{"formula": "Si(100)-(2×1), with one H on each dimer atom", "case": "band of the umbrella of CH3 bonded to N (4 modes per cell) at the reacting site after the step Si-H* + HfCp(NMe2)3 → Si-Hf(C5H5)(NMe2)2* + HNMe2, 1.2 nm² cell", "xc": "PBEsol", "remark": "not checked against measurements; the product may have lower forms; rough, from few k-points", "infrared intensity (per cell, summed over both in-plane directions) [km/mol]": 34}
{"formula": "amorphous SiO2 with 4.1 OH per nm²", "case": "band of the umbrella of CH3 bonded to O (mixed with the scissor of CH2 bonded to two C; 3 modes per cell) at the reacting site after the step O-H* + Si(nPr)(OMe)3 → O-Si(nPr)(OMe)2* + MeOH, 1.5 nm² cell", "xc": "r2SCAN+rVV10", "remark": "not checked against measurements; one small patch, and a learned potential made the glass; the product may have lower forms", "infrared intensity (per cell, field normal to the surface) [km/mol]": 4.4}